## HfSe4Zr (space group Pc, no. 7), under biaxial strain of +2% in the (010) plane, other dimensions fixed
PBE results
energy relative to the unstrained structure: 8.784 meV per atom
average in-plane stress (σxx + σyy)/2 (tensile > 0): 3.053 GPa

## Cu4In3Sn (space group Pmm2, no. 25), uniaxial ε_[100] = +2%, ε⊥ = 0
PET-OMat-S (machine-learned potential) results
energy relative to the unstrained structure: 1.967 meV per atom
uniaxial stress (+ tensile, − compressive): 1.619 GPa

## AlB2Fe2 MAB phase, (001) biaxial strain, ε = -0.8%
MACE-MPA-0 (machine-learned potential) results
energy relative to the unstrained structure: 1.531 meV per atom
average in-plane stress (σxx + σyy)/2 (tensile > 0): -3.624 GPa

## HfN6Ti4Zr (space group C2/m, no. 12), [001] axis strained uniaxially by +1.6%
SevenNet-0 (machine-learned potential) results
energy relative to the unstrained structure: 1.993 meV per atom
uniaxial stress (+ tensile, − compressive): 3.870 GPa

## NbO6RuSr2 (space group P4/mmm, no. 123), (001) biaxial strain, ε = -4.5%
PBE results
energy relative to the unstrained structure: 75.39 meV per atom
average in-plane stress (σxx + σyy)/2 (tensile > 0): -22.65 GPa

## WMo2Si6 (space group C222), +3% biaxial strain in the (010) plane, other dimensions held
rSCAN results
energy relative to the unstrained structure: 39.95 meV per atom
average in-plane stress (σxx + σyy)/2 (tensile > 0): 14.94 GPa

## AlGaInP3 (space group P3m1, no. 156), under +1.2% shear between [1-100] and [0001]
GFN1-xTB (tight binding) results
energy relative to the unstrained structure: 0.298 meV per atom
shear stress τ: 0.347 GPa

## Cr7MoN8 (space group Cm, no. 8), (001) biaxial strain, ε = +1.5%
MACE-MPA-0 (machine-learned potential) results
energy relative to the unstrained structure: 3.656 meV per atom
average in-plane stress (σxx + σyy)/2 (tensile > 0): 4.678 GPa

## BaCa3O4 (space group C2/m, no. 12), (010) biaxial strain, ε = -1.5%
PBE+D3(BJ) results
energy relative to the unstrained structure: 4.201 meV per atom
average in-plane stress (σxx + σyy)/2 (tensile > 0): -2.876 GPa

## BiSbTe3, sheet, -1.5% biaxial strain in its plane
PET-OMAD-S (machine-learned potential) results
energy relative to the unstrained structure: 2.496 meV per atom
mean in-plane stress (σxx + σyy)/2 (negative in compression): -0.846 N/m

## Ge7Si (space group P-43m, no. 215), under biaxial strain of +2% in the (110) plane, other dimensions fixed
GFN1-xTB (tight binding) results
energy relative to the unstrained structure: 8.946 meV per atom
average in-plane stress (σxx + σyy)/2 (tensile > 0): 2.829 GPa

## orthorhombic tridymite (O2Si) (space group C2221, no. 20), [010] axis strained uniaxially by +1%
PET-OMat-S (machine-learned potential) results
energy relative to the unstrained structure: 0.312 meV per atom
uniaxial stress (+ tensile, − compressive): 0.685 GPa

## GeSn (space group P3m1, no. 156), [0001] axis strained uniaxially by -3.6%
GFN1-xTB (tight binding) results
energy relative to the unstrained structure: 9.249 meV per atom
uniaxial stress (+ tensile, − compressive): -2.630 GPa

## 4H-SiC (space group P63mc), +4.5% biaxial strain in the (0001) plane, other dimensions held
PBE results
energy relative to the unstrained structure: 70.02 meV per atom
average in-plane stress (σxx + σyy)/2 (tensile > 0): 21.55 GPa

## AlGa2N4Sc (space group Pm, no. 6), [010] axis strained uniaxially by -1%
SevenNet-l3i5 (machine-learned potential) results
energy relative to the unstrained structure: 0.853 meV per atom
uniaxial stress (+ tensile, − compressive): -2.266 GPa

## AlGaN2 (space group P3m1, no. 156), under biaxial strain of +1% in the (0001) plane, other dimensions fixed
PBE results
remark: doubtful: it includes the strain energy of another functional's geometry
energy relative to the unstrained structure: -4.471 meV per atom

## NiO2, 2D sheet, under an in-plane biaxial strain of +1.5%
PBEsol results
energy relative to the unstrained structure: 5.587 meV per atom
mean in-plane stress (σxx + σyy)/2 (negative in compression): 2.739 N/m

## tetragonal SrTiO3 (space group I4/mcm), -1.5% biaxial strain in the (001) plane
rigid-ion Morse (force field) results
remark: doubtful
energy relative to the unstrained structure: 4.530 meV per atom
average in-plane stress (σxx + σyy)/2 (tensile > 0): -4.121 GPa

## Sn3GeO8 (space group Cmmm), +1% uniaxial strain along [010]
rigid-ion Morse (force field) results
energy relative to the unstrained structure: 1.463 meV per atom
uniaxial stress (+ tensile, − compressive): 4.105 GPa

## N2TaW (space group Pmm2, no. 25), under biaxial strain of +1% in the (010) plane, other dimensions fixed
MACE-MPA-0 (machine-learned potential) results
energy relative to the unstrained structure: 5.954 meV per atom
average in-plane stress (σxx + σyy)/2 (tensile > 0): 8.864 GPa

## Ge4PbSi2Sn (space group I-4, no. 82), (001) biaxial strain, ε = -1%
GFN1-xTB (tight binding) results
energy relative to the unstrained structure: 1.523 meV per atom
average in-plane stress (σxx + σyy)/2 (tensile > 0): -0.950 GPa

## PtNiSi2 (space group Pmn21), +0.5% uniaxial strain along [010]
SevenNet-0 (machine-learned potential) results
energy relative to the unstrained structure: 0.099 meV per atom
uniaxial stress (+ tensile, − compressive): 0.456 GPa

## NbP (space group I41md, no. 109), [110] axis strained uniaxially by -2%
PBEsol results
energy relative to the unstrained structure: 7.837 meV per atom
uniaxial stress (+ tensile, − compressive): -8.116 GPa

## CoFe7 (space group P2/m, no. 10), [010] axis strained uniaxially by -1%
MEAM (force field) results
energy relative to the unstrained structure: 0.861 meV per atom
uniaxial stress (+ tensile, − compressive): -2.343 GPa